First-principles data

the reaction Ru(chd)(CO)3* + O* → Ru(chd)(CO)2* + CO2* on Ru(0001) precovered with 5.0 O per nm², 1.59 nm² cell, chd: 1,3-cyclohexadiene by RPBE//rev-vdW-DF2 (remark: the barrier may be too low, as DFT didn't follow the whole path; DFT didn't follow the whole path) => activation barrier from the separately adsorbed reactants 1.60 eV
reaction MoH2Cp2* + H* → MoH2(Cp)* + CpH* on Mo(110) precovered with 4.6 H per nm², cell cross-section 1.75 nm^2 by r²SCAN+rVV10//rev-vdW-DF2 (remark: the same calculation in rev-vdW-DF2 missed its lab check on clean surfaces' barriers; the barrier may be too low, as DFT didn't follow the whole path; DFT didn't follow the whole path) => activation barrier from the separately adsorbed reactants 1.28 eV
CCHCHC(CH)CHC* + O* -> CCHCHC(C)CHC* + OH* on Rh (111) by optB88-vdW//rev-vdW-DF2 (remark: the same calculation in rev-vdW-DF2 missed its lab check) => activation barrier from the separately adsorbed reactants 1.43 eV